Calculated properties

rock salt Al0.67Sc0.33N with Si on 18.8% of the cation sites and compensating vacancies on 6.25% of the cation sites, stress-free, one quasi-random Al20Sc16Si9N48 cell / HSE06 on r2SCAN+rVV10 geometries (remark: the same calculation in r2SCAN+rVV10 missed its lab check) / energy relative to the wurtzite phase: 176.9 meV per formula unit
bare Cu(111), tricarbonyl(trimethylenemethane)ruthenium adsorbed on a full inhibitor layer of butylphosphonic acid (bound by BuPO3H2 → PC4H10O3* + ½ H2; 5.4 per nm²), less one molecule per cell,, 1.48 nm² cell / r2SCAN+rVV10 (remark: not checked against measurements; the reference layer relaxed to a lower form) / molecular ΔE_ads (negative for binding): -0.46 eV
gas-phase ion-pair formation e⁻ + Mo(NtBu)2(NH2)2 → Mo(NtBu)2(NH2)⁺ + NH2⁻ + e⁻ / B2GP-PLYP-D3(BJ)//ωB97X-D3(BJ) (remark: not checked against measurements) / thermochemical threshold at 0 K: 9.37 eV
methylated a-SiO2 (SiOCH model) with 2.8 Si-CH3 and 1.4 OH per nm², reaction O-H* + Ru(EtCp)2 → O-Ru(EtCp)* + EtCpH (Ru(EtCp)2 = bis(ethylcyclopentadienyl)ruthenium) at a full inhibitor layer of butylphosphonic acid (bound by BuPO3H2 + OH* → PC4H10O3* + H2O; 0.7 per nm²), surface cell area 1.45 nm² / rev-vdW-DF2//r2SCAN+rVV10 (remark: not checked against measurements; one patch of a glass that a learned potential made; the slab may have a lower form) / ΔE_TS (vs. separated reactants): 1.75 eV / activation barrier from the adsorbed state: 2.57 eV / ΔE_TS = E_TS(with inhibitor) − E_TS(without inhibitor), best site on each surface: 0.54 eV / ΔE, separated reactants → adsorbed products: 0.95 eV / E(separated products) − E(separated reactants): 2.38 eV
otherwise clean GaAs(110), reaction PH3(g) + CH3* → PH2* + CH4(g) (exchange with a surface group; the molecule's H atom bonds to the surface group's C atom, and the rest of the molecule stays on the surface) at a surface Ga atom, a neighbouring As bears H, 1.35 nm² cell / r2SCAN+rVV10 (remark: not checked against measurements) / activation energy from the adsorbed state: 1.19 eV / relative energy of the transition state (zero = separated reactants): 0.29 eV / reverse barrier from the adsorbed products: 1.23 eV
CH2CHCO adsorbed on Ru(0001) / rev-vdW-DF2 (remark: some starts fell apart, so it may be short-lived) / d(C_ads–Ru_surf), shortest: 2.08 Å / d(H_ads–Ru_surf), shortest: 1.93 Å / d(O_ads–Ru_surf), shortest: 2.08 Å / d_max(C-H) within the adsorbate: 1.16 Å / length of the C–C bond in the adsorbed state: 1.45 Å / intra-adsorbate C–O bond length: 1.31 Å
YAl3N4 (space group Cm, No. 8), Mg_{Al}, alloy with ordered site occupancy, 2a crystallographic site with 4 adjacent nitrogen atoms, 1.95 Å away on average / r²SCAN / Mg–N nearest-neighbour bond length for charge +1: 2.03 Å / off-center displacement of Mg (charge state +1): 0.55 Å
a C dangling bond (backed by three Si) near the interface of nitrided SiO2 on 4H-SiC(11-20), 0.8 Å into the 4H-SiC from interface 1, Fermi level at the VBM of 4H-SiC, against H2 molecules / HISS (remark: one site in one model; not checked against measurements) / defect formation energy from the H-passivated site, charge state +1: 2.60 eV / defect formation energy from the H-passivated site, charge state 0: 2.25 eV / defect formation energy from the H-passivated site, charge state -1: 4.30 eV
Mg-Zr co-doped wurtzite AlN with 4.17% Mg and 4.17% Zr on the cation sites, cell relaxed to zero stress, single Al44Mg2Zr2N48 SQS, all units switched together via the layered hexagonal phase / r²SCAN (remark: the same calculation in r2SCAN+rVV10 missed its lab check; real films switch at far lower fields) / ideal coercive field from the steepest point of the switching energy profile, forward: 27.2 MV/cm / intrinsic coercive field from max. dE/dP along the path, backward switching: 27.0 MV/cm
HfO2 (space group Pca21), Ru on Hf's site / DD-RSH-CAM (remark: a further charge may be stable) / lowest stable charge state q: -4 e
Si, Zn_{Si}–Zn_{Si} pair, charge 0, spin 1, about D3d symmetry, nucleus: Si with 4 Si at 2.35 to 2.36 Å, 3.8 Å from the atom with the most spin, mean of 12 alike / HSE (remark: the ground state is unsure; probably depends on the cell's size; the isotropic part lacks core polarization) / smallest-magnitude principal value of the ²⁹Si hyperfine tensor: -0.49 MHz / intermediate-magnitude principal value of the ²⁹Si hyperfine tensor: -0.58 MHz / silicon-29 hyperfine interaction along the principal axis of strongest coupling: -4.86 MHz
W_6/α-Al2O3(0001) (fluorinated surface, 15.3 bridging F nm⁻²), most stable structure that is 3D or stands on the surface / r2SCAN+rVV10 / shortest W-W internuclear distance in the cluster: 2.36 Å / distance to the nearest surface F atom: 2.35 Å / net Bader charge of the cluster: 0.09 e / total Hirshfeld spin moment of the cluster: 2.0 μ_B / cluster–substrate binding energy excluding the relaxation of the detached cluster (positive = bound): 0.83 eV